Computed values

Crystal & Symmetry & System & lab value & Functional & Result \\
\hline
Ca$_{38}$Mn$_7$Bi$_{15}$N$_{15}$ (calcium manganese bismuth nitride) & P4/mmm, tetragonal & - & - & r2SCAN+rVV10 & density 5.32 g/cc; energy above the lowest-energy combination of other phases 0 meV atom⁻¹; cohesive energy 4.05 eV/atom \\
SrYSnSb$_3$ (strontium yttrium tin antimonide) & Pm, monoclinic & - & - & DFT (r2SCAN) & density 5.61 g/cc; energy above the lowest-energy combination of other phases 49 meV atom⁻¹; cohesive energy 3.63 eV/atom; D(E$_F$) 0.16 per eV per atom \\
Nb$_{11}$Ge$_4$ (niobium germanide) & C2/m, monoclinic & no spin & - & DFT (r2SCAN) & density 8.35 g/cc; cohesive energy 6.16 eV/atom; D(E$_F$) 0.471 per eV per atom \\
CuI & P42/m & - & CuI (F-43m): cohesive energy = 2.65 eV per atom; CuI (zincblende, F-43m): density = 5.667 g/cm³ & DFT (r2SCAN) & density 5.20 g/cc; energy above the lowest-energy combination of other phases 7 meV atom⁻¹; cohesive energy 2.78 eV/atom \\
LiMnO$_2$ (lithium manganese oxide) & I4$_1$/a, tetragonal & - & LiMnO2 (orthorhombic, Pmmn): density = 4.2 g/cm³ & r2SCAN+U & density 4.24 g/cc; energy above the lowest-energy combination of other phases 37 meV atom⁻¹ \\
SrZr$_2$VN$_5$ (strontium zirconium vanadium nitride) & Cmc2$_1$, orthorhombic & - & - & DFT (r2SCAN) & density 5.78 g/cc; energy above the lowest-energy combination of other phases 215 meV atom⁻¹; cohesive energy 5.97 eV/atom; D(E$_F$) 0.10 per eV per atom \\
Cr-Au-Al compound CrAuAl$_2$ & Fm$\bar{3}$m, cubic & - & - & DFT (r2SCAN) & density 8.11 g/cc; energy above the lowest-energy combination of other phases 204 meV atom⁻¹; cohesive energy 3.68 eV/atom; D(E$_F$) 0.37 per eV per atom \\
Au$_4$S (gold sulfide) & Pm, monoclinic & - & - & r2SCAN+rVV10 & density 13.95 g/cc; energy above the lowest-energy combination of other phases 122 meV atom⁻¹; cohesive energy 3.58 eV/atom; D(E$_F$) 0.27 per eV per atom \\
La2AlWN5 & Ima2 & - & - & r2SCAN+rVV10 & density 7.65 g/cc; energy above the lowest-energy combination of other phases 95 meV atom⁻¹; cohesive energy 6.36 eV/atom \\
Ag2RuSiSe5 & P-1 & no spin & - & r2SCAN+rVV10 & density 6.43 g/cc; cohesive energy 3.69 eV/atom \\
SrCrSnAs$_2$ (strontium chromium tin arsenide) & Pbcm, orthorhombic & - & - & r2SCAN+rVV10 & density 5.60 g/cc; energy above the lowest-energy combination of other phases 42 meV atom⁻¹; cohesive energy 3.72 eV/atom; D(E$_F$) 0.28 per eV per atom \\
Y$_3$Zr$_4$Rh$_6$B$_8$ (yttrium zirconium rhodium boride) & P6/mmm, hexagonal & - & - & DFT (r2SCAN) & density 7.63 g/cc; energy above the lowest-energy combination of other phases 133 meV atom⁻¹; cohesive energy 6.40 eV/atom; D(E$_F$) 0.41 per eV per atom \\